Computed values

crystal & space group & theory & remark & result \\
\hline
monoclinic ordered PbZr$_{0.75}$Ti$_{0.25}$O$_{3}$ & No. 8 & r²SCAN & signs depend on the cell's orientation & piezoelectric charge constant (d$_{11}$) 43.9 pC/N; piezoelectric charge constant (d$_{12}$) 15.8 pC/N; piezoelectric charge constant (d$_{13}$) -51.8 pC/N; piezoelectric charge constant (d$_{15}$) 15.0 pC/N; piezoelectric charge constant (d$_{24}$) -75.9 pC/N; piezoelectric charge constant (d$_{26}$) 152 pC/N \\
Ba2MoO5 & P1 & r²SCAN & signs depend on the cell's orientation & piezoelectric charge constant (d$_{11}$) -6.8 pC/N; piezoelectric charge constant (d$_{12}$) 3.9 pC/N; piezoelectric charge constant (d$_{13}$) 0.6 pC/N; piezoelectric charge constant (d$_{14}$) 0.5 pC/N; piezoelectric charge constant (d$_{15}$) 0.1 pC/N; piezoelectric charge constant (d$_{16}$) 0.1 pC/N \\
TiTa(PO4)3 & R3c & r²SCAN & signs depend on the cell's orientation & piezoelectric charge constant (d$_{15}$) 0.2 pC/N; piezoelectric charge constant (d$_{22}$) 0.2 pC/N; piezoelectric charge constant (d$_{31}$) 0.2 pC/N; piezoelectric charge constant (d$_{33}$) -1.4 pC/N \\
rhombohedral MgHfO$_{3}$ (magnesium hafnate) & No. 161 & r²SCAN & signs depend on the cell's orientation & piezoelectric charge constant (d$_{15}$) 6.2 pC/N; piezoelectric charge constant (d$_{22}$) 2.0 pC/N; piezoelectric charge constant (d$_{31}$) -1.5 pC/N; piezoelectric charge constant (d$_{33}$) -0.2 pC/N \\
cubic BaSrAuSb & No. 216 & r2SCAN+rVV10 and r2SCAN & signs depend on the cell's orientation & piezoelectric charge constant (d$_{14}$) 5.4 pC/N \\
β-NaFeO2-type magnesium silicon nitride & - & r²SCAN & signs depend on the cell's orientation & piezoelectric charge constant (d$_{15}$) -4.6 pC/N; piezoelectric charge constant (d$_{24}$) -2.3 pC/N; piezoelectric charge constant (d$_{31}$) -1.2 pC/N; piezoelectric charge constant (d$_{32}$) -4.0 pC/N; piezoelectric charge constant (d$_{33}$) 5.9 pC/N \\
rhombohedral MnTi$_{2}$GeO$_{6}$ & No. 146 & r2SCAN+U and HSE06 & signs depend on the cell's orientation & piezoelectric charge constant (d$_{11}$) -11.7 pC/N; piezoelectric charge constant (d$_{14}$) 0.7 pC/N; piezoelectric charge constant (d$_{15}$) -40.6 pC/N; piezoelectric charge constant (d$_{22}$) -1.7 pC/N; piezoelectric charge constant (d$_{31}$) -5.1 pC/N; piezoelectric charge constant (d$_{33}$) 12.6 pC/N \\
rhombohedral NiSnO$_{3}$ (nickel stannate) & No. 161 & r2SCAN+U and HSE06 & signs depend on the cell's orientation & piezoelectric charge constant (d$_{15}$) 2.2 pC/N; piezoelectric charge constant (d$_{22}$) 0.7 pC/N; piezoelectric charge constant (d$_{31}$) 0.7 pC/N; piezoelectric charge constant (d$_{33}$) -2.5 pC/N \\